First-principles data

Q: What does DFT (PBE) give for TiSiC2 (space group P3m1, No. 156)?
A: The volume is 12 Å³/atom.

Q: What does DFT (PBE) give for rhombohedral Sb (pressure: 8 GPa)?
A: The lattice constant a is 4.231 Å, the lattice constant c is 10.54 Å, the density is 7.428 g/cm³, the mean distance to the nearest neighbour is 2.912 Å, the shortest distance from Sb to its first shell of neighbours is 2.912 Å and the longest distance from Sb to its first shell of neighbours is 2.912 Å.
In the lab, Sb (rhombohedral, R-3m) at ambient pressure shows a = 4.308 Å (hexagonal axes). In the lab, Sb (α, R-3m) at ambient pressure shows a density of 6.68 g/cm³.

Q: What does hybrid DFT (HSE06) give for Sn7CuO8 (space group Cm, No. 8)?
A: The magnetic moment is 0.1 μB/atom.

Task: estimate the MACE-MPA-0+D3(BJ) (machine-learned potential) result for Ga2SeS (space group P-3m1) (P-3m1 order with 17% unlike pairs).
Answer: formation energy -0.7 eV/atom

Task: estimate the HSE06@PBE result for NaH6TeO6F (space group R3, No. 146).
Answer: theoretical smallest direct gap 5.688 eV

Q: What does SCAN give for SiPb (space group I-4m2, No. 119)?
A: The theoretical band gap is 0.0 eV.

Task: estimate the PET-OMat-S (machine-learned potential) result for ZrSi5C6 (space group P3m1, No. 156).
Answer: volume 11 Å³/atom

Q: What does PET-MAD-S 1.6 (machine-learned potential) give for SrHfCl2 (space group P-3m1, No. 164) (remark: without LO-TO splitting)?
A: The highest zone-center phonon is 190 cm-1.